Computed values

| Compound | Symmetry | Case | Functional | Result |
|---|---|---|---|---|
| (001)-oriented tetragonal Ta2Cr surface | I4/mmm, No. 139 | 14.5 Å film | HSE06 hybrid DFT | WF 4.21 eV |
| Ge4C | C2/m | (110) surface, 10.8 Å film | BEEF-vdW | theoretical energy gap 0.00 eV |